First-principles data

Within optB88-vdW//r²SCAN+rVV10, the reaction O-H* + HfCl4 → O-HfCl3* + HCl at a full inhibitor layer of (3-aminopropyl)triethoxysilane (bound by APTES + H* → SiC7H18NO2* + C2H6O; 1.4 per nm²), less one molecule per cell, on non-crystalline SiO₂ with 4.1 surface OH groups per square nanometer (simulation cell cross-section 1.45 nm²) (remark: not checked against measurements; one patch of a glass that a learned potential made; the slab has a lower form) is found to have a transition-state energy (relative to the separated reactants) of -0.98 eV, an activation barrier (from the adsorbed state) of 0.77 eV, a shift of the transition-state energy by the inhibitor (inhibited less uninhibited surface, each at its best site) of -0.29 eV, a reaction energy (from the separated reactants to the adsorbed products) of -1.07 eV and a reaction energy (from the separated reactants to the separated products) of -0.91 eV.